Computed values

NiCu2Zn in P4/mmm (at 1.5 GPa) was studied in PBEsol, where its dilatation ΔV/V equals -0.870 %.
CsPbBr2I in No. 123 (-0.8% biaxial strain in the (100) plane) was studied in PBEsol, where its cell volume per atom equals 42.8 A^3/atom.